We ran r²SCAN on GaKSiO₄ in P31c, trigonal and found that its net magnetic moment μ is 0.00 μB per atom. When Mn₃ErB₂ in P6/mmm, hexagonal is calculated with r²SCAN (remark: 4f moments left out), the net magnetic moment μ is 1.11 μB per atom. We ran r²SCAN on PdMoO4 in Pc and found that its net magnetic moment μ is 0.00 μB per atom. When Zn₂FeHf in Fm-3m, cubic is calculated with r²SCAN, the net magnetic moment μ is 0.00 μB per atom. We ran r²SCAN+rVV10 on OsSbO5 in P21/c and found that its net magnetic moment μ is 0.00 μB per atom. When Mo₂WMgSe₆ in C2/m, monoclinic is calculated with r²SCAN+rVV10, the net magnetic moment μ is 0.00 μB per atom. When MnTbSi in P4/nmm, tetragonal is calculated with r²SCAN (remark: 4f moments left out), the net magnetic moment μ is 0.00 μB per atom. We ran r²SCAN on MnTi₁₅C₁₃ in R3m, rhombohedral and found that its net magnetic moment μ is 0.00 μB per atom.